Relaxed structures from a DFT study of Zn on Al's site near the interface of amorphous Al2O3 on amorphous InGaZnO4

They can include metastable forms and reference structures, such as a clean host or a free molecule. Learned potentials proposed many of the starting structures, and made any amorphous part.

A periodic cell (Al51Ga20In20O158Zn21, net moment 1 μB), relaxed in HSE06:
270
Lattice="11 0 0 0 11 0 0 0 25.6374" pbc="T T T"
Ga 8.396 3.731 0.214
O 7.615 9.436 0.199
O 0.259 9.877 0.271
In 2.62 3.957 0.518
Zn 6.875 0.14 0.737
Zn 3.512 0.514 0.673
O 5.769 7.162 0.665
O 9.037 5.31 1.043
Ga 5.731 5.273 1.092
In 10.991 6.099 1.089
In 3.625 7.508 1.081
O 1.415 7.677 1.105
In 9.425 9.031 1.074
O 5.811 3.173 1.185
O 3.878 5.393 1.305
O 3.028 2.182 1.621
O 9.069 2.682 1.589
Zn 10.989 2.865 1.566
O 3.35 9.765 1.58
O 0.359 0.94 1.717
Zn 1.477 9.599 1.843
O 0.945 4.442 2.153
O 5.747 0.258 2.318
O 9.686 7.489 2.518
O 8.813 10.511 2.541
Ga 5.831 2.066 2.584
O 6.43 5.534 2.871
Zn 8.485 5.734 2.887
Ga 10.386 0.271 3.112
O 4.36 7.691 3.085
Ga 2.87 1.994 3.429
Zn 8.866 2.813 3.509
O 0.423 9.691 3.492
In 4.317 9.865 3.465
O 1.129 6.692 3.688
O 7.185 1.98 3.824
O 4.624 2.637 3.887
Ga 1.378 4.846 3.942
Ga 10.785 7.921 3.944
Zn 5.037 4.657 3.994
O 2.919 0.315 4.108
O 9.302 4.515 4.247
O 1.663 2.98 4.348
Zn 2.945 7.09 4.284
In 6.086 7.333 4.307
In 7.477 10.888 4.262
O 6.083 9.395 4.417
O 10.109 1.424 4.516
O 3.24 5.147 4.549
Zn 1.63 10.136 5.023
O 7.939 6.92 5.072
O 3.02 8.814 5.129
Ga 5.722 2.374 5.526
O 6.199 4.172 5.533
Zn 0.125 2.894 5.64
O 10.688 8.076 5.732
O 8.81 10.089 5.669
O 0.859 4.871 5.851
O 6.646 0.895 6.024
In 8.273 5.005 5.951
O 5.075 6.813 6.107
In 2.787 4.002 6.34
O 4.133 2.292 6.564
In 9.83 0.507 6.72
Zn 0.328 6.505 6.712
In 8.749 8.218 6.671
O 0.893 10.711 6.738
In 3.928 8.289 6.94
Zn 2.755 0.894 7.093
O 9.741 2.592 7.074
O 1.495 2.516 7.176
O 4.209 10.372 7.32
Zn 5.644 5.374 7.371
O 9.448 6.25 7.369
O 1.805 7.645 7.597
O 7.445 4.444 7.787
O 7.064 8.801 7.819
In 6.438 10.819 7.752
Ga 0.86 9.243 7.889
O 3.984 4.481 7.976
O 8.467 0.428 8.377
In 8.072 2.576 8.53
Ga 4.385 2.712 8.531
O 10.162 8.914 8.51
O 6.058 1.912 8.649
In 0.245 3.057 8.78
Zn 8.56 5.546 9.007
O 4.229 8.308 9.048
O 3.338 1.158 9.084
Ga 3.901 10.196 9.206
O 5.928 6.098 9.273
O 1.985 9.749 9.335
O 10.956 1.094 9.45
O 9.456 3.844 9.641
Zn 2.257 7.574 9.571
In 6.319 8.132 9.641
O 5.692 10.399 9.85
Zn 1.667 0.533 10.041
O 1.617 3.976 10.012
Ga 9.979 7.976 10.121
O 8.323 7.094 10.225
Ga 4.697 5.297 10.348
In 9.381 0.21 10.408
O 4.474 3.442 10.37
O 0.474 6.984 10.423
Zn 6.038 1.333 10.549
O 7.964 1.728 10.656
O 3.208 6.41 10.765
Ga 2.811 3.092 11.171
O 9.708 9.397 11.329
O 2.131 1.47 11.627
In 1.153 5.387 11.631
In 9.157 3.057 11.699
O 3.422 9.349 11.797
O 5.417 5.924 12.025
Zn 7.517 6.383 11.982
Ga 4.234 7.512 11.969
O 5.928 8.455 11.995
O 5.215 1.211 12.252
O 10.964 3.687 12.302
O 8.095 4.644 12.447
Zn 5.046 10.312 12.353
O 10.066 1.037 12.498
O 2.763 4.264 12.564
Ga 0.868 1.3 12.923
Ga 9.789 9.002 13.164
O 8.315 7.801 13.28
Ga 2.292 9.13 13.26
Zn 4.319 4.904 13.426
O 0.537 8.337 13.406
O 3.24 7.369 13.486
O 0.463 5.687 13.636
Ga 5.939 2.028 13.678
O 7.793 2.216 13.764
Ga 6.695 8.465 13.822
O 1.555 10.803 13.771
O 5.842 3.832 14.005
Al 0.026 4.037 14.093
Al 7.704 4.098 14.073
O 6.27 10.218 14.086
O 0.742 2.395 14.359
Al 0.606 7.061 14.648
O 9.498 10.038 14.655
In 9.314 1.145 14.778
O 9.383 3.835 14.854
O 7.416 5.624 15.035
O 3.125 9.288 15.043
O 5.685 7.626 15.226
Al 3.617 7.546 15.294
O 5.305 1.469 15.361
O 4.08 5.719 15.351
Al 1.949 10.518 15.498
O 10.199 7.35 15.647
O 1.952 6.815 15.71
Al 6.193 10.964 15.683
O 3.021 3.439 15.815
Al 5.779 5.73 15.82
O 0.637 4.296 15.95
Al 8.642 6.562 15.971
Al 1.355 2.547 16.068
Al 2.377 5.087 16.074
O 7.817 0.41 16.234
Al 9.806 9.087 16.222
O 0.547 9.721 16.238
O 2.226 1.036 16.264
O 8.107 8.273 16.291
Al 4.577 2.806 16.353
O 10.498 1.946 16.559
Al 9.784 3.67 16.67
O 5.729 4.129 16.739
O 5.54 9.783 16.809
Al 6.471 8.218 16.928
O 8.919 5.248 17.151
O 8.075 2.912 17.259
O 3.937 7.71 17.268
O 6.574 6.389 17.388
Al 7.264 4.435 17.584
O 2.763 10.25 17.722
Al 7.885 1.256 17.776
Al 4.184 9.35 17.839
O 4.291 1.987 17.875
O 2.281 5.295 17.859
Al 1.005 9.648 17.938
O 1.534 2.618 18.039
Al 2.648 1.101 18.091
O 10.007 9.322 18.158
Al 2.689 6.94 18.296
O 1.349 8.017 18.424
O 10.366 3.67 18.478
Al 10.873 1.849 18.569
O 6.481 0.592 18.65
O 6.715 8.489 18.711
O 0.823 0.214 18.783
O 9.282 0.967 18.808
Al 1.163 4.279 18.835
Al 7.149 6.77 19.148
Zn 10.599 7.52 19.181
O 7.386 4.735 19.326
Al 5.103 1.57 19.412
Al 9.377 4.989 19.43
O 8.861 6.736 19.423
Al 9.484 10.372 19.526
O 4.562 9.398 19.629
O 0.172 5.609 19.732
Al 6.394 9.985 19.76
O 3.372 0.967 19.85
O 3.488 6.756 19.867
O 0.496 1.948 20.381
O 2.131 4.087 20.356
O 5.938 6.413 20.4
O 8.023 10.16 20.449
O 5.908 2.849 20.451
Al 0.991 0.216 20.646
Al 4.835 7.798 20.71
Al 6.097 4.659 20.811
O 5.589 0.387 20.886
O 2.17 9.858 20.884
Al 3.815 10.581 20.915
Al 2.952 5.518 21.017
O 0.147 8.052 20.979
O 10.48 10.331 20.969
O 9.55 4.339 21.056
O 6.188 8.822 21.43
Al 1.433 2.895 21.478
Al 0.026 5.49 21.626
O 4.356 4.637 21.714
Al 6.489 1.716 21.759
Al 1.756 8.284 21.805
O 1.663 6.39 21.877
O 3.629 8.132 22.029
Al 7.634 9.553 22.064
O 8.158 2.144 22.307
O 7.105 4.747 22.343
O 0.97 0.53 22.469
O 2.774 2.369 22.533
Al 8.674 3.891 22.453
O 0.592 3.961 22.573
O 9.947 6.122 22.834
Al 10.634 10.219 22.801
O 3.893 10.88 22.756
O 9.103 9.06 22.901
Al 4.154 3.375 22.952
O 5.589 2.345 23.143
O 7.057 10.985 23.1
Al 2.458 0.772 23.298
O 0.864 8.957 23.304
O 5.085 6.414 23.694
Al 9.361 7.457 23.68
Al 4.183 7.857 23.66
Al 8.371 1.159 23.798
Al 6.626 5.714 23.754
Al 5.349 10.768 23.761
O 9.93 0.378 24.122
O 9.313 3.751 24.144
Al 0.108 3.89 24.249
O 7.656 7.126 24.152
O 5.391 9.073 24.254
O 4.089 3.469 24.709
O 2.854 8.004 24.764
O 2.103 0.471 24.949
Al 1.066 8.395 25.017
Al 5.716 2.593 25.059
O 6.734 4.564 25.137
O 5.175 0.759 25.222
O 7.496 1.86 25.167
O 1.046 5.046 25.182
O 10.308 7.647 25.18
Al 6.614 8.159 25.173
O 0.456 2.491 25.256
Al 0.387 0.693 25.484

A periodic cell (Al51Ga20In20O158Zn21, charge -1), relaxed in HSE06:
270
Lattice="11 0 0 0 11 0 0 0 25.6374" pbc="T T T"
O 7.597 9.447 0.214
Ga 8.322 3.734 0.298
O 0.248 9.897 0.279
In 2.608 3.951 0.479
Zn 6.878 0.182 0.639
Zn 3.529 0.521 0.646
O 5.751 7.202 0.659
In 9.413 9.045 1.05
Ga 5.72 5.315 1.069
O 9.027 5.308 1.052
In 10.983 6.117 1.07
In 3.614 7.519 1.055
O 1.406 7.695 1.103
O 5.862 3.195 1.178
O 3.866 5.398 1.285
O 3.064 2.192 1.612
O 9.079 2.677 1.627
Zn 10.991 2.888 1.58
O 3.351 9.786 1.576
O 0.382 0.962 1.728
Zn 1.478 9.611 1.833
O 0.941 4.469 2.152
O 5.788 0.263 2.293
O 9.691 7.5 2.507
Ga 5.845 2.068 2.564
O 8.841 10.504 2.562
O 6.426 5.559 2.858
Zn 8.488 5.758 2.898
Ga 10.406 0.28 3.113
O 4.356 7.705 3.071
Ga 2.885 2.001 3.412
In 4.335 9.881 3.439
Zn 8.874 2.813 3.542
O 0.446 9.702 3.498
O 1.135 6.706 3.701
O 7.182 1.991 3.834
O 4.638 2.645 3.873
Ga 1.388 4.859 3.934
Ga 10.791 7.938 3.933
Zn 5.045 4.659 3.975
O 2.945 0.33 4.113
In 7.484 10.889 4.242
O 1.679 2.988 4.337
O 9.301 4.527 4.254
Zn 2.951 7.104 4.272
In 6.08 7.34 4.294
O 6.086 9.401 4.413
O 10.127 1.427 4.527
O 3.251 5.158 4.542
Zn 1.654 10.149 5.02
O 7.936 6.927 5.063
O 3.033 8.821 5.129
Ga 5.742 2.377 5.508
O 6.204 4.181 5.525
Zn 0.142 2.896 5.639
O 10.681 8.078 5.724
O 8.804 10.095 5.673
O 0.87 4.871 5.847
O 6.658 0.896 6.023
In 8.267 5.015 5.952
O 5.086 6.819 6.107
In 2.803 4.001 6.326
O 4.152 2.296 6.556
In 9.835 0.508 6.718
Zn 0.33 6.508 6.697
In 8.749 8.222 6.668
O 0.898 10.711 6.733
In 3.936 8.293 6.935
Zn 2.772 0.9 7.084
O 9.752 2.594 7.076
O 1.509 2.516 7.168
O 4.217 10.378 7.313
Zn 5.646 5.38 7.374
O 9.449 6.252 7.365
O 1.807 7.647 7.59
In 6.452 10.821 7.75
O 7.447 4.444 7.79
O 7.07 8.799 7.826
Ga 0.864 9.245 7.885
O 3.989 4.481 7.969
O 8.477 0.429 8.379
In 8.079 2.575 8.535
Ga 4.396 2.714 8.529
O 10.168 8.913 8.51
O 6.067 1.912 8.658
In 0.253 3.052 8.777
Zn 8.569 5.543 9.008
O 4.232 8.314 9.042
O 3.343 1.161 9.08
Ga 3.909 10.203 9.197
O 5.926 6.101 9.274
O 1.992 9.75 9.33
O 10.967 1.087 9.439
O 9.462 3.839 9.64
Zn 2.263 7.577 9.567
In 6.319 8.136 9.652
O 5.698 10.402 9.839
Zn 1.675 0.53 10.045
O 1.623 3.97 10.009
Ga 9.984 7.975 10.121
O 8.33 7.09 10.224
In 9.4 0.211 10.42
O 4.474 3.442 10.366
Ga 4.701 5.296 10.357
O 0.481 6.981 10.416
Zn 6.047 1.322 10.561
O 7.973 1.721 10.66
O 3.214 6.414 10.76
Ga 2.81 3.084 11.173
O 9.717 9.391 11.332
O 2.138 1.458 11.633
In 1.157 5.389 11.633
In 9.166 3.046 11.71
O 3.409 9.348 11.813
O 5.423 5.925 12.026
Zn 7.521 6.376 11.989
Ga 4.231 7.513 11.976
O 5.918 8.461 11.988
O 5.222 1.21 12.265
O 10.968 3.694 12.291
O 8.098 4.635 12.443
Zn 5.02 10.314 12.393
O 10.084 1.028 12.491
O 2.775 4.27 12.552
Ga 0.886 1.27 12.945
Ga 9.785 8.989 13.174
O 8.301 7.805 13.262
Ga 2.282 9.109 13.282
Zn 4.324 4.898 13.433
O 0.526 8.318 13.419
O 3.236 7.35 13.485
O 0.461 5.683 13.631
Ga 5.938 2.025 13.704
O 7.797 2.2 13.768
Ga 6.687 8.458 13.831
O 1.555 10.78 13.804
O 5.859 3.833 13.995
Al 0.042 4.03 14.091
Al 7.718 4.092 14.076
O 6.25 10.21 14.095
O 0.804 2.415 14.334
Al 0.584 7.042 14.668
O 9.496 10.018 14.666
In 9.291 1.117 14.806
O 9.396 3.823 14.841
O 7.431 5.607 15.048
O 3.133 9.263 15.043
O 5.682 7.608 15.219
O 4.085 5.703 15.338
Al 3.611 7.523 15.306
O 5.298 1.461 15.383
Al 1.965 10.484 15.546
O 1.945 6.794 15.705
O 10.176 7.324 15.665
Al 6.169 10.945 15.703
O 3.034 3.421 15.812
Al 5.783 5.704 15.819
O 0.648 4.283 15.942
Al 8.617 6.55 16.038
Al 1.369 2.533 16.059
Al 2.393 5.07 16.07
O 7.797 0.378 16.239
Al 9.801 9.065 16.247
O 0.547 9.674 16.248
O 2.238 1.024 16.262
O 8.096 8.277 16.299
Al 4.56 2.776 16.405
O 10.496 1.915 16.505
Al 9.784 3.63 16.657
O 5.717 4.108 16.744
O 5.506 9.753 16.802
Al 6.459 8.207 16.937
O 8.06 2.878 17.226
O 8.928 5.203 17.174
O 3.907 7.672 17.274
O 6.591 6.378 17.361
Al 7.252 4.39 17.596
O 2.744 10.219 17.68
Al 7.854 1.232 17.783
O 2.349 5.259 17.84
Al 4.159 9.309 17.846
O 4.268 1.965 17.929
O 1.528 2.598 18.019
Al 0.983 9.627 17.961
Al 2.621 1.069 18.113
O 10.013 9.328 18.18
Al 2.666 6.906 18.339
O 10.364 3.625 18.445
O 1.356 8.026 18.511
O 6.451 0.564 18.635
Al 10.866 1.84 18.585
O 6.669 8.467 18.712
O 0.827 0.216 18.764
O 9.271 0.959 18.786
Al 1.201 4.26 18.811
Al 7.137 6.747 19.151
O 7.362 4.737 19.311
Al 9.46 5.06 19.284
O 8.86 6.773 19.293
Zn 10.614 7.594 19.367
Al 5.084 1.525 19.477
Al 9.451 10.379 19.538
O 0.257 5.619 19.564
O 4.514 9.346 19.626
Al 6.349 9.961 19.779
O 3.3 0.891 19.875
O 3.476 6.706 19.898
O 2.147 4.04 20.346
O 0.47 1.943 20.369
O 5.935 6.389 20.408
O 7.988 10.158 20.435
O 5.953 2.792 20.482
Al 0.969 0.206 20.639
Al 4.821 7.763 20.724
Al 6.143 4.615 20.816
O 5.538 0.347 20.864
O 2.05 9.758 20.852
Al 3.727 10.47 20.925
O 9.568 4.591 20.961
Al 2.98 5.444 21.041
O 10.431 10.38 20.975
O 10.957 7.617 21.258
O 6.184 8.801 21.425
Al 1.367 2.918 21.482
Al 10.993 5.778 21.568
O 4.409 4.595 21.71
Al 6.588 1.644 21.816
Al 1.611 8.162 21.796
O 1.785 6.255 22.025
O 3.599 8.195 22
Al 7.604 9.608 22.078
O 8.233 2.309 22.275
O 7.14 4.815 22.353
O 0.969 0.527 22.451
Al 8.827 4.174 22.45
O 2.728 2.409 22.555
O 0.444 3.916 22.553
O 3.845 10.886 22.742
Al 10.604 10.239 22.791
Al 4.163 3.346 22.934
O 9.069 9.08 22.938
O 6.986 0.074 22.968
O 9.795 5.855 23.046
O 5.6 2.336 23.144
Al 2.439 0.794 23.286
O 0.827 8.969 23.31
Al 4.154 7.926 23.627
Al 6.591 5.76 23.733
O 5.057 6.477 23.69
Al 9.34 7.428 23.656
Al 5.348 10.829 23.693
Al 8.701 1.69 23.869
O 7.629 7.162 24.147
O 9.999 0.5 24.156
O 9.319 3.503 24.208
Al 0.123 3.911 24.246
O 5.38 9.132 24.233
O 4.101 3.479 24.698
O 2.844 8.056 24.765
O 2.11 0.474 24.943
Al 5.721 2.605 25.034
Al 1.054 8.424 25.008
O 6.729 4.621 25.134
Al 6.584 8.2 25.149
O 5.181 0.78 25.203
O 7.503 1.919 25.181
O 1.04 5.087 25.17
O 10.302 7.65 25.159
O 0.561 2.546 25.299
Al 0.413 0.722 25.488

A periodic cell (Al51Ga20In20O158Zn21, charge +2, net moment 1 μB), relaxed in HSE06:
270
Lattice="11 0 0 0 11 0 0 0 25.6374" pbc="T T T"
Ga 8.275 3.686 0.054
O 7.583 9.411 0.184
O 0.269 9.876 0.209
In 2.615 3.958 0.483
O 5.716 7.166 0.643
Zn 3.465 0.538 0.671
Zn 6.73 0.011 0.756
O 5.763 3.173 1.139
O 9.018 5.176 1.119
Ga 5.693 5.279 1.075
In 3.596 7.517 1.071
O 1.409 7.69 1.104
In 9.411 9.049 1.058
In 0.021 6.106 1.19
O 3.846 5.395 1.275
O 0.213 0.941 1.646
O 2.951 2.197 1.636
Zn 0.089 2.862 1.55
O 9.125 3.029 1.592
O 3.325 9.786 1.566
Zn 1.452 9.613 1.814
O 0.944 4.449 2.194
O 5.688 0.261 2.353
O 9.656 7.457 2.5
O 8.764 10.51 2.466
Ga 5.823 2.09 2.561
O 6.391 5.534 2.845
Zn 8.421 5.805 3.015
Ga 10.331 0.24 3.084
O 4.295 7.694 3.075
Ga 2.842 2.026 3.458
O 0.388 9.691 3.461
In 4.234 9.87 3.482
O 7.274 1.955 3.649
Zn 8.904 2.861 3.58
O 1.079 6.696 3.664
O 4.62 2.638 3.88
Ga 10.747 7.932 3.938
Zn 5.014 4.663 3.995
Ga 1.37 4.861 3.983
O 2.846 0.332 4.094
In 7.367 10.887 4.151
O 9.336 4.557 4.283
Zn 2.89 7.102 4.281
In 6.001 7.329 4.302
O 10.128 1.44 4.449
O 1.641 3.007 4.399
O 6.004 9.383 4.423
O 3.229 5.17 4.571
O 7.887 6.877 4.983
Zn 1.574 10.166 5.042
O 2.951 8.826 5.122
O 6.203 4.166 5.503
O 8.75 10.085 5.503
Ga 5.622 2.412 5.568
Zn 0.138 3 5.719
O 10.612 8.112 5.718
O 6.552 0.909 5.904
O 0.874 4.957 5.898
In 8.268 4.985 5.983
O 5.036 6.848 6.128
In 2.775 4.089 6.426
In 9.758 0.575 6.478
O 4.076 2.345 6.608
In 8.64 8.233 6.55
O 0.813 10.767 6.734
Zn 0.28 6.582 6.751
In 3.867 8.334 6.937
O 9.669 2.646 6.969
Zn 2.685 0.967 7.163
O 1.459 2.592 7.24
O 4.145 10.429 7.298
Zn 5.646 5.45 7.408
O 9.384 6.333 7.367
O 1.717 7.748 7.629
In 6.373 10.845 7.652
O 7.412 4.473 7.799
O 7.055 8.837 7.782
O 4.017 4.525 8.02
Ga 0.817 9.361 7.965
O 8.44 0.453 8.141
In 8.086 2.586 8.497
O 6.081 1.912 8.63
Ga 4.414 2.747 8.585
O 10.142 9.116 8.715
In 0.255 3.083 8.884
Zn 8.539 5.566 9.024
O 4.204 8.36 9.024
O 3.339 1.204 9.135
Ga 3.896 10.255 9.197
O 5.947 6.163 9.286
O 1.987 9.824 9.371
O 10.968 1.149 9.589
O 9.423 3.827 9.618
Zn 2.274 7.645 9.591
In 6.314 8.19 9.645
O 5.721 10.406 9.768
O 1.701 3.99 10.019
In 9.378 10.944 9.983
Zn 1.675 0.555 10.18
O 8.347 7.104 10.249
Ga 10.001 7.966 10.226
O 4.54 3.477 10.387
Ga 4.727 5.335 10.365
O 0.517 7.004 10.446
Zn 6.15 1.253 10.54
O 8.096 1.522 10.582
O 3.244 6.464 10.768
Ga 2.879 3.092 11.187
O 9.741 9.434 11.382
In 1.258 5.427 11.634
O 2.174 1.506 11.731
In 9.176 2.879 11.713
O 3.417 9.395 11.836
O 5.467 5.968 12.028
Zn 7.564 6.308 11.981
Ga 4.258 7.556 11.983
O 5.928 8.515 11.965
O 5.289 1.235 12.233
O 10.927 3.797 12.169
O 8.137 4.551 12.423
Zn 5.026 10.353 12.431
O 2.844 4.305 12.535
O 10.143 1.198 12.846
Ga 0.967 1.361 13.091
Ga 9.806 8.983 13.192
O 8.334 7.762 13.263
Ga 2.297 9.143 13.301
Zn 4.38 4.933 13.414
O 0.562 8.31 13.45
O 3.264 7.382 13.498
Ga 5.962 2.065 13.684
O 0.648 5.637 13.741
O 7.811 2.234 13.837
Ga 6.723 8.459 13.78
Al 10.987 4.049 13.908
O 1.568 10.812 13.863
O 5.879 3.864 14.018
Al 7.759 4.09 14.08
O 6.292 10.21 14.075
O 0.967 2.666 14.372
Al 0.672 7.048 14.713
O 9.495 9.962 14.7
In 9.31 1.077 14.824
O 9.49 3.938 14.874
O 7.464 5.595 15.063
O 3.168 9.289 15.063
O 5.733 7.623 15.209
O 4.133 5.727 15.327
Al 3.684 7.558 15.294
O 5.317 1.463 15.352
Al 1.987 10.487 15.578
O 10.242 7.287 15.691
Al 6.209 10.96 15.663
Al 5.821 5.7 15.817
O 2.021 6.828 15.79
O 3.063 3.436 15.853
Al 8.677 6.518 16.012
Al 1.393 2.571 16.108
Al 2.514 5.104 16.089
O 7.825 0.37 16.247
Al 9.83 9.027 16.235
O 2.231 1.035 16.289
O 8.149 8.22 16.342
O 0.569 9.668 16.278
Al 4.6 2.776 16.375
O 10.534 1.941 16.513
O 0.733 4.299 16.474
Al 9.839 3.664 16.687
O 5.738 4.106 16.753
O 5.572 9.791 16.797
Al 6.484 8.208 16.913
O 8.082 2.871 17.235
O 8.912 5.213 17.226
O 4.029 7.733 17.273
O 6.583 6.375 17.4
Al 7.265 4.383 17.59
O 2.77 10.21 17.703
Al 7.892 1.222 17.781
Al 4.235 9.371 17.838
O 4.296 1.942 17.889
O 2.668 5.274 17.871
Al 1.021 9.601 17.976
Al 2.66 1.05 18.11
O 1.54 2.525 18.116
O 10.043 9.245 18.202
Al 2.79 6.957 18.278
Al 1.316 4.276 18.464
O 1.387 7.968 18.478
Al 10.889 1.788 18.644
O 10.203 3.535 18.568
O 6.492 0.57 18.669
O 6.721 8.504 18.708
O 0.833 0.162 18.819
O 9.3 0.892 18.791
O 0.068 5.474 18.941
Al 7.142 6.799 19.14
Zn 10.595 7.464 19.075
O 7.408 4.701 19.339
Al 9.307 5.012 19.343
Al 5.101 1.527 19.423
O 8.852 6.772 19.48
Al 9.478 10.309 19.542
O 4.568 9.384 19.637
Al 6.398 9.983 19.77
O 3.368 0.906 19.858
O 3.468 6.799 19.914
O 1.954 4.191 20.248
O 5.914 2.824 20.428
O 5.924 6.393 20.372
O 0.436 1.872 20.452
O 8.02 10.156 20.477
Al 0.956 0.147 20.68
Al 4.841 7.789 20.73
Al 6.104 4.634 20.77
O 2.12 9.765 20.85
O 5.587 0.36 20.901
Al 2.976 5.453 20.925
Al 3.782 10.517 20.922
O 9.681 4.601 21.046
O 0.283 7.315 21.013
O 10.483 10.183 20.969
Al 1.353 2.978 21.397
O 6.192 8.796 21.453
O 4.345 4.568 21.638
Al 6.506 1.702 21.731
Al 1.762 8.228 21.795
Al 0.02 5.63 21.857
O 1.8 6.286 22.014
O 3.624 8.194 22.029
Al 7.623 9.548 22.084
O 8.179 2.191 22.232
O 7.129 4.761 22.296
O 2.698 2.375 22.439
Al 8.729 3.95 22.376
O 0.952 0.39 22.5
O 0.577 3.99 22.598
O 3.857 10.896 22.747
Al 10.602 10.15 22.801
Al 4.114 3.321 22.888
O 9.079 9.003 22.923
O 7.069 0.02 23.092
O 5.567 2.31 23.114
O 9.949 6.012 23.151
Al 2.424 0.799 23.271
O 0.777 8.804 23.256
O 5.049 6.421 23.618
Al 6.586 5.72 23.692
Al 4.163 7.877 23.65
Al 5.337 10.793 23.719
Al 8.386 1.229 23.755
Al 9.313 7.445 23.783
O 9.9 0.372 24.099
O 9.286 3.673 24.09
O 7.607 7.111 24.166
O 5.372 9.096 24.236
Al 0.067 3.931 24.265
O 4.039 3.426 24.65
O 2.829 8.009 24.749
O 2.089 0.529 24.934
Al 5.662 2.569 25.026
Al 1.044 8.365 25.01
O 7.494 1.934 25.137
O 6.684 4.601 25.097
O 5.175 0.746 25.223
O 0.423 2.507 25.235
O 1.007 5.063 25.23
Al 6.566 8.156 25.157
O 10.253 7.638 25.277
Al 0.35 0.698 25.421
